* baddeleyite-type HfO2, Te substituting for O, charge -1, spin 1/2, on the O site with 3 Hf at a mean 2.08 Å, about C1 symmetry, nucleus: O with 4 Hf at 2.13 to 2.21 Å, 2.13 Å from the atom with the most spin: DFT-HSE06 isotropic ¹⁷O hyperfine constant A_iso 0.95 MHz, anisotropic ¹⁷O hyperfine coupling constant b (A∥ = a + 2b) -3.22 MHz, ¹⁷O quadrupolar coupling constant C_Q -1.06 MHz, quadrupole asymmetry parameter 0.83, ∫(ρ↑ − ρ↓) dV over the atom's Voronoi cell 0.043 electrons, p-orbital spin population in the atom's PAW sphere 0.004 electrons
* corundum (Al2O3), Ga substituting for Al complexed with a H interstitial defect, charge 0, spin 1/2, about C3 symmetry, nucleus: O with 3 Al at 1.85 to 1.95 Å, 1 Ga at 1.93 Å and 1 H at 2.07 Å, 2.07 Å from the atom with the most spin, mean of 3 alike: r²SCAN on HSE06 geometries (remark: this charge is never the stable one; in a test radical the isotropic part was over 25% off the all-electron value) isotropic ¹⁷O hyperfine constant A_iso -43.5 MHz, anisotropic ¹⁷O hyperfine coupling constant b (A∥ = a + 2b) -11.7 MHz
* monoclinic ZrO2 (space group P21/c), Hf on Zr's site next to N on O's site, charge 0, spin 1/2, on the O site with 3 Zr at a mean 2.09 Å, about C1 symmetry, nucleus: O with 1 Hf at 2.04 Å and 2 Zr at 2.08 to 2.16 Å, 2.82 Å from the atom with the most spin: DD-PBE0 on HSE06 geometries (remark: this charge is never the stable one) isotropic ¹⁷O hyperfine constant A_iso -8.35 MHz, anisotropic ¹⁷O hyperfine coupling constant b (A∥ = a + 2b) -5.17 MHz, ¹⁷O quadrupolar coupling constant C_Q -0.76 MHz, ∫(ρ↑ − ρ↓) dV over the atom's Voronoi cell 0.031 electrons
* HfZrO4 (space group Pc), Ta on Hf's site next to Y on Hf's site, polar orthorhombic phase, Hf and Zr in alternate (001) planes, charge +1, spin 1/2, about C1 symmetry, nucleus: O with 2 Hf at 2.06 to 2.11 Å and 1 Zr at 2.18 Å, 2.71 Å from the atom with the most spin: DFT-HSE06 (remark: a lower, rearranged state exists) isotropic ¹⁷O hyperfine constant A_iso -6.39 MHz, anisotropic ¹⁷O hyperfine coupling constant b (A∥ = a + 2b) -7.33 MHz, ¹⁷O quadrupolar coupling constant C_Q 0.93 MHz, quadrupole asymmetry parameter 0.71, ∫(ρ↑ − ρ↓) dV over the atom's Voronoi cell 0.041 electrons, l = 0 projected spin population in the atom's PAW sphere 0.001 electrons
* beta-Ga2O3, In substituting for Ga complexed with Li substituting for Ga, charge -1, spin 1/2, on the Ga site with 4 O at a mean 1.84 Å and the Ga site with 6 O at a mean 2.00 Å, about C1 symmetry, nucleus: O with 2 Ga at 1.78 to 1.84 Å and 1 Li at 1.83 Å, 2.77 Å from the atom with the most spin: DD-PBE0 on HSE06 geometries isotropic ¹⁷O hyperfine constant A_iso -8.29 MHz, anisotropic ¹⁷O hyperfine coupling constant b (A∥ = a + 2b) -7.37 MHz, ¹⁷O quadrupolar coupling constant C_Q -5.63 MHz, ∫(ρ↑ − ρ↓) dV over the atom's Voronoi cell 0.041 electrons